Calculated properties

formula & symmetry & system & theory & length of the most stretched Si–P bond at 22.5% tensile strain [Å] \\
\hline
In1 P1 & F-43m & ordered alloy with Si substituting for 1 of 8 In atoms, neutral In7SiP8 cell of symmetry F-43m, in tension along [111], other stresses relaxed & r2SCAN & 3.513 \\